film of Pt(001) on WO3(−101) (monoclinic tungsten trioxide structure) by r²SCAN+rVV10 with HSE06 band edges → electron barrier 0.12 eV
La3In on Ge(110) by r²SCAN with HSE06 band edges (remark: this method failed its lab check) → electron barrier 0.60 eV, hole barrier 0.05 eV
interface between La and ZnS(110) by r²SCAN with HSE06 band edges (remark: this method failed a lab check: a barrier's change between two contacts on one III–V crystal; this method failed a lab check: a barrier's change between two nitrides or other such compounds on Si or Ge) → electron barrier 0.83 eV, hole barrier 2.53 eV
interface between CoGa3 and SiGe(100) by r²SCAN with HSE06 band edges (remark: this method failed its lab check) → electron barrier 0.62 eV, hole barrier 0.41 eV
interface between ScRh and InGaP2(110) by r²SCAN with HSE06 band edges (remark: this method failed its lab check) → electron barrier 0.65 eV, hole barrier 1.08 eV
α-Ga(111)/rhombohedral GeTe(11-20) interface by r²SCAN+rVV10 with HSE06 band edges (remark: this method failed a lab check: a barrier's change between two metals on one substrate) → electron barrier 0.51 eV
MgRh on 3C-SiC(001) by r²SCAN with HSE06 band edges (remark: this method failed its lab check) → electron barrier 1.20 eV, hole barrier 1.02 eV
NiSi(101)/Si(111) contact with B dopant atoms on interfacial Si sites, 2D concentration of 1.95×10¹⁴ atoms per cm² by HSE06 (remark: the Fermi level reaches a band edge; an idealized interface; the same calculation in r2SCAN failed its lab check) → electron barrier 1.13 eV, hole barrier 0.03 eV
orthorhombic Ag3Sn(100)/tetragonal InGaAs2(100) [zincblende (110)] interface by r²SCAN+rVV10 with HSE06 band edges (remark: this method failed a lab check: a barrier's change between two metals on one substrate) → electron barrier 0.14 eV, hole barrier 0.41 eV
MoNi4 on ZnO(10-10) by r²SCAN with HSE06 band edges (remark: this method failed its lab check) → electron barrier -0.05 eV, hole barrier 2.55 eV
hexagonal NbAu2(10-11)/trirutile ZnSb2O6(100) interface by r²SCAN+rVV10 with HSE06 band edges (remark: this method failed a lab check: a barrier's change between two metals on one substrate) → electron barrier -0.45 eV, hole barrier 3.26 eV
interface between LaC2 and c-BN(001) by r²SCAN with HSE06 band edges (remark: this method failed its lab check) → electron barrier 3.51 eV, hole barrier 2.27 eV
interface between a-B0.8Hf0.2O1.37N0.15 and 1L-WSe2 by r²SCAN with hybrid band edges (remark: a learned potential made the glass; this method failed its lab check) → electron barrier 2.152 eV, hole barrier 4.079 eV
Zr2Si on Si(001), with segregated Mo by r²SCAN with HSE06 band edges (remark: this method failed its lab check) → electron barrier 0.30 eV, hole barrier 0.82 eV
interface between ScSi and Si(111), with Hf segregated at the interface by r²SCAN with HSE06 band edges (remark: this method failed its lab check) → electron barrier 0.42 eV, hole barrier 0.70 eV
bcc Mo(110)/InSe(0001) [P63/mmc] interface by r²SCAN+rVV10 with HSE06 band edges (remark: this method failed a lab check: a barrier's change between two metals on one substrate) → electron barrier 0.73 eV, hole barrier 0.39 eV